Computed values

formula	space group	theory	remark	result
Bi8S3	R-3m	r2SCAN+rVV10	metallic, and in good metals electrons carry most of the heat	bulk over shear modulus 1.93; longitudinal sound speed 2.70 km/s; transverse sound speed 1.49 km/s; mean sound speed 1.66 km/s; Debye temperature 158 K; minimum lattice thermal conductivity 0.32 W/(m K)
nickel ruthenium arsenide NiRuAs	#216	DFT-r2SCAN	-	permittivity at 633 nm (ε1) -4.3; permittivity at 633 nm (ε2) 17
intermetallic Ca5ZnPb3	#193	DFT-r2SCAN	-	interband ε2 (0.5 eV) 40; interband ε2 (0.75 eV) 15; interband ε2 (1 eV) 15; interband ε2 (1.25 eV) 21; interband ε2 (1.5 eV) 19; interband ε2 (2 eV) 18
TbCuSO7H3	#62	DFT-r2SCAN	-	nearest neighbours (H–O) 0.97 Å; nearest neighbours (S–O) 1.47 Å; nearest neighbours (Cu–O) 1.95 Å; nearest neighbours (Tb–O) 2.31 Å